{"compound": "UPO₄Cl", "space_group": "Cmcm", "method": "PBEsol+U", "magnetization M [μB/atom]": 0.3}
{"compound": "ordered Hf₀.₅Zr₀.₅Zn₂", "space_group": "F4̄3m", "system": "neutral Zn vacancy (VZn), relative to the pure elements, supercell of 24 atoms", "method": "DFT-HSE06", "remark": "doubtful: it includes the strain energy of another functional's geometry", "E_form [eV]": 1.8}
{"compound": "InGa3P2Sb2", "space_group": "P-4m2", "system": "neutral P-on-In antisite, 32-atom cell, from the pure elements", "method": "PET-OMAD-S (machine-learned potential)", "E_form [eV]": 1.9}
{"compound": "BaSnO3", "space_group": "R-3", "system": "(11-20) surface, 8.5 Å film", "method": "rigid-ion Morse (force field)", "surface energy per unit area [J/m²]": 1.2}